Calculated properties

* trigonal K3TlTi2Nb2Te8 in P-3m1: DFT (r2SCAN) volume 29.1 Å³/atom
* orthorhombic NbInSn in Fdd2: DFT (r2SCAN) volume 20.8 Å³/atom
* orthorhombic La2CuScS5 in Pnma, without spin polarization: r2SCAN+rVV10 volume 20.9 Å³/atom
* CoSc2S4 in Fd-3m: DFT (r2SCAN) volume 20.4 Å³/atom